First-principles data

At the scalar-relativistic ωB97M-V level, an isolated pair of neutral Sn and Au atoms (lowest electronic state found, relative to the separate atoms) (remark: not checked against measurements) shows a two-body interaction energy at 0.9 Å separation of 511.2 eV, a two-body interaction energy at 1 Å separation of 325.3 eV, a two-body interaction energy at 1.1 Å separation of 210.3 eV, a two-body interaction energy at 1.2 Å separation of 137.4 eV, a two-body interaction energy at 1.3 Å separation of 88.68 eV and a two-body interaction energy at 1.4 Å separation of 57.04 eV.
At the scalar-relativistic CCSD(T) level, a two-atom system of uncharged Ne and Zn in free space (lowest state found, referenced to the free atoms) (remark: not checked against measurements) shows a two-body interaction energy at 1 Å separation of 48.22 eV, a two-body interaction energy at 1.1 Å separation of 29.48 eV, a two-body interaction energy at 1.2 Å separation of 18.32 eV, a two-body interaction energy at 1.3 Å separation of 11.64 eV, a two-body interaction energy at 1.4 Å separation of 7.608 eV and a two-body interaction energy at 1.5 Å separation of 5.121 eV.
At the scalar-relativistic ωB97M-V level, a two-atom system of uncharged He and Hf in free space (lowest state found, referenced to the free atoms) (remark: not checked against measurements; lacks spin-orbit coupling, which matters here) shows a two-body interaction energy at 0.6 Å separation of 138.6 eV, a two-body interaction energy at 0.7 Å separation of 83.01 eV, a two-body interaction energy at 0.8 Å separation of 52.13 eV, a two-body interaction energy at 0.9 Å separation of 33.64 eV, a two-body interaction energy at 1 Å separation of 21.90 eV and a two-body interaction energy at 1.1 Å separation of 14.22 eV.
At the scalar-relativistic ωB97M-V level, a two-atom system of uncharged Os and Pb in free space (lowest state found, referenced to the free atoms) (remark: not checked against measurements; lacks spin-orbit coupling, which matters here) shows a two-body interaction energy at 1.2 Å separation of 151.1 eV, a two-body interaction energy at 1.3 Å separation of 98.59 eV, a two-body interaction energy at 1.4 Å separation of 64.42 eV, a two-body interaction energy at 1.5 Å separation of 42.11 eV, a two-body interaction energy at 1.6 Å separation of 27.52 eV and a two-body interaction energy at 1.8 Å separation of 10.17 eV.
At the scalar-relativistic ωB97M-V level, a two-atom system of uncharged Ca and Xe in free space (lowest state found, referenced to the free atoms) (remark: not checked against measurements) shows a two-body interaction energy at 3.25 Å separation of 0.313 eV, a two-body interaction energy at 3.5 Å separation of 0.173 eV, a two-body interaction energy at 3.75 Å separation of 0.084 eV, a two-body interaction energy at 4 Å separation of 0.031 eV and a two-body interaction energy at 4.4 Å separation of -0.009 eV.
At the scalar-relativistic Hartree-Fock level, a two-atom system of uncharged Al and Cl in free space (lowest state found, referenced to the free atoms) (remark: not checked against measurements) shows a two-body interaction energy at 0.4 Å separation of 1089.2 eV, a two-body interaction energy at 0.45 Å separation of 803.7 eV, a two-body interaction energy at 0.5 Å separation of 592.3 eV, a two-body interaction energy at 0.6 Å separation of 339.7 eV, a two-body interaction energy at 0.7 Å separation of 209.3 eV and a two-body interaction energy at 0.8 Å separation of 136.9 eV.
At the scalar-relativistic LDA level, an isolated pair of neutral Cl and Ti atoms (lowest electronic state found, relative to the separate atoms) (remark: not checked against measurements) shows a two-body interaction energy at 1.8 Å separation of -3.721 eV and a two-body interaction energy at 2 Å separation of -5.124 eV.
According to scalar-relativistic ωB97M-V, a two-atom system of uncharged Y and Pd in free space (lowest state found, referenced to the free atoms) (remark: not checked against measurements) has a two-body interaction energy at 0.3 Å separation of 10663.6 eV, a two-body interaction energy at 0.35 Å separation of 7269.3 eV, a two-body interaction energy at 0.4 Å separation of 5136.1 eV, a two-body interaction energy at 0.45 Å separation of 3608.2 eV, a two-body interaction energy at 0.5 Å separation of 2609.3 eV and a two-body interaction energy at 0.6 Å separation of 1478.8 eV.